Calculated properties

At the r2SCAN+rVV10 level, a free-standing (011) slab of polar orthorhombic (Pca21) HfO₂ with 8 cation layers (polar axis c, with 1 H2O taken up on each face and 1 × (H⁺ taken off on the positive face and H⁺ added on the negative face) per 37 Å² cell) (remark: not checked against measurements) shows a surface excess stress parallel to the cell edge of length 5.22 Å (positive values indicate tension) of -0.49 N/m, an in-plane surface stress normal to the 5.22 Å lattice vector (positive = tensile) of 2.14 N/m and a magnitude of the shear component of the surface stress along the 5.22 Å axis of 0.22 N/m.